formula	system	method	remark	isotropic hyperfine constant a(²⁹Si) [MHz]	A_dip(²⁹Si) (A∥ = A_iso + 2A_dip) [MHz]
diamond cubic silicon	pair made of an indium substitutional and interstitial chromium (In_Si–Cr_i), charge 0, spin 5/2, about C3v symmetry, nucleus: Si with 4 Si at 2.35 to 2.36 Å, 4.5 Å from the atom with the most spin, mean of 3 alike	HSE06	the isotropic part lacks core polarization	-2.40	-0.18